First-principles data

When the (021) face of CdPtSc (space group Cmcm) is calculated with r2SCAN meta-GGA, the work function φ is 3.47 eV.